Simulation summary

gaseous MoF3Cl2 (name: dichlorotrifluoromolybdenum) was studied in ωB97X-D3(BJ), where its shortest centre–ligand Mo–F bond distance equals 1.799 Å, its longest center-to-ligand Mo–F distance equals 1.871 Å, its shortest centre–ligand Mo–Cl bond distance equals 2.207 Å, its longest center-to-ligand Mo–Cl distance equals 2.278 Å, its bond angle ∠(Cl–Mo–Cl) equals 93 degrees and its θ_min(Cl–Mo–F) equals 91 degrees. Within r2SCAN+rVV10, a gain peak (mostly the antisymmetric deformation of CH3 bonded to C) in the infrared difference spectrum (after less before, reacting groups only, field normal to the surface, 20 cm-1 line width) of the step O-H* + Hf(MeCp)2Me(OMe) → O-Hf(MeCp)2(OMe)* + CH4 on hydroxylated α-Al2O3(0001) with a bridging OH density of 15.3 nm⁻² (supercell cross-section 1.4 nm²) (remark: such values missed their lab check in r2SCAN+rVV10; the product may have lower forms) is found to have a harmonic wavenumber of 1476 cm⁻¹. Within PBE0-D3(BJ), gaseous Mo(SiH3)F5 is found to have a Mo-Si bond distance, center to ligand of 2.574 Å, a shortest Mo-F bond in the coordination sphere of the central atom of 1.832 Å, a longest Mo–F coordination distance at the Mo center of 1.851 Å, a q(Mo) of the central atom, IAO of 1.98 e and a QTAIM charge on the central Mo of 2.49 e. the ionizing electron–molecule collision e + Y(OH) → OH + Y⁺ + 2e in the gas phase was studied in CCSD(T)//ωB97X-D3(BJ) (remark: not checked against measurements; a ground state's spin is unsure), where its thermodynamic threshold (T = 0 K) equals 11.86 eV. Mg at the Σ3 (112)[1-10] symmetric tilt grain boundary (coherent twin) in bcc Mo (on Mo sites, solute coverage 1.37 atoms/nm²) was studied in r2SCAN + Landauer transport (remark: this method missed its lab check on pure metals' clean boundaries; the solute hardly binds there; the solute's site lies off the boundary plane; may not be converged), where its increase in resistance-area product over the clean boundary equals 0.093 fΩ m², its RA product equals 0.753 fΩ m², its 1 − T̄ (T̄ = mean electron transmission probability) equals 47.5 % and its conductance per area from the Landauer formula equals 0.6304 ×10¹⁵ S/m². Within LAK + Boltzmann transport with a constant mean free path, Zr3Cu4Si4 in Immm (r²SCAN geometry, a < b < c setting) (remark: the same calculation in r2SCAN missed its lab check) is found to have an initial slope dρ_H/dB of the ordinary Hall resistivity for B ∥ a at 295 K (negative if electron-like) of -1.52 ×10⁻¹⁰ m³/C, a low-field ordinary Hall constant at 295 K for a field applied along the b direction (positive if hole-like) of 3.04 ×10⁻¹⁰ m³/C, a 295 K low-field ordinary Hall coefficient (B along c, electrons negative, holes positive) of 6.09 ×10⁻¹⁰ m³/C and an ordinary ⟨RH⟩ (295 K, B → 0, orientation average) of 2.54 ×10⁻¹⁰ m³/C. Within rev-vdW-DF2, the reaction Ru(acac)* + H* → Ru* + Hacac* on Ru(10-15) (Hacac: acetylacetone (enol), acac: acetylacetonate) (remark: the saddle is only one stage's, and another may be higher; DFT didn't follow the whole path) is found to have a Ru-O bond length in the transition state (breaking bond) of 2.23 Å, a length of the forming O-H bond in the transition state of 1.36 Å, a rigid-slab imaginary frequency at the first-order saddle point, given as a positive number of 1309 cm⁻¹, a net Bader charge of the adsorbate at the transition state of -0.59 e and an E_ZPE(TS) − E_ZPE(IS) of -0.08 eV. Within rev-vdW-DF2, Ti(CH3CH(CH3)OH)N adsorbed on N/Ti-terminated TiN(100) is found to have a net QTAIM charge on the adsorbate of -0.04 e, an adsorption-induced work function change at a coverage of one adsorbate per 1.07 nm² of -0.63 eV and a highest harmonic wavenumber of the adsorbate of 3600 cm⁻¹.